Calculated properties

* scandium-doped wurtzite AlN (27.1% of cation sites), (0001) film, equibiaxial strain 0%, one SQS realization, cell contents Al35Sc13N48: PBEsol (remark: the same calculation in HSE06 missed its lab check) calculated bandgap energy (counting any defect levels) 3.42 eV